Formula	Case	Method	Remark	Result
S-site-doped 2H-WS$_2$ (P63/mmc) with an atomic ratio As/(S + As) of 1.56% (5.7×10²⁰ cm⁻³)	bulk layered crystal, periodic array of neutral dopants, at the undoped r2SCAN+rVV10 lattice, no spin-orbit coupling	r2SCAN on r2SCAN+rVV10 geometries	not checked against measurements	Fermi level position below the valence band maximum 0.330 eV; CBM position above E$_F$ 1.438 eV
Fd-3m silicon host with aluminum impurities at 3.12% occupancy of the Si site (1.5×10²¹ cm⁻³)	periodic array of neutral dopants, at the undoped r2SCAN lattice, no spin-orbit coupling	LAK on r2SCAN geometries	not checked against measurements	Fermi level position below the valence band maximum of the undoped host at the same hole concentration with a jellium background 0.390 eV
Mo-site-doped 2H-MoS$_2$ (P63/mmc) with an atomic ratio Nb/(Mo + Nb) of 4.17% (7.7×10²⁰ cm⁻³)	bulk layered crystal, periodic array of neutral dopants, at the undoped r2SCAN+rVV10 lattice, no spin-orbit coupling	HSE06 on r2SCAN+rVV10 geometries	not checked against measurements	Fermi level position below the valence band maximum of the undoped host at the same hole concentration with a jellium background 0.426 eV
GaN (space group P63mc) with 2.08% Cd occupancy of the Ga sites (9.2×10²⁰ Cd atoms per cm³)	periodic array of neutral dopants, at the undoped r2SCAN lattice, no spin-orbit coupling	r²SCAN	not checked against measurements	Fermi level position below the valence band maximum 0.080 eV; CBM position above E$_F$ 2.325 eV
InAs (F-43m) with Be on 1.56% of the In sites (2.8×10²⁰ cm⁻³)	periodic array of neutral dopants, at the undoped r2SCAN+rVV10 lattice, no spin-orbit coupling	r²SCAN	not checked against measurements	depth of E$_F$ below the valence-band edge for rigid undoped-host bands with the same hole count 0.115 eV; N(E$_F$) of the undoped host with rigid bands at the same hole concentration 3.7e+21 per eV per cm³
Ga-doped Si$_3$Ge (P-4m2, 2.08% of Si sites substituted, 7.5×10²⁰ cm⁻³)	ordered alloy, periodic array of neutral dopants, site beside 2 Si and 2 Ge, at the undoped r2SCAN lattice, site symmetry mm2, no spin-orbit coupling	r²SCAN	not checked against measurements; another form is close in energy, and other methods may prefer it	Fermi level position below the valence band maximum 0.270 eV; CBM position above E$_F$ 0.771 eV
InP (F-43m) with Be on 1.56% of the In sites (3.1×10²⁰ cm⁻³)	periodic array of neutral dopants, at the undoped r2SCAN+rVV10 lattice, no spin-orbit coupling	TASK on r2SCAN geometries	not checked against measurements	Fermi level position below the valence band maximum 0.113 eV; CBM position above E$_F$ 1.925 eV
GaAs (F-43m) with Be on 3.12% of the Ga sites (6.9×10²⁰ cm⁻³)	periodic array of neutral dopants, at the undoped r2SCAN lattice, no spin-orbit coupling	r²SCAN	not checked against measurements	Fermi level position below the valence band maximum of the undoped host at the same hole concentration with a jellium background 0.224 eV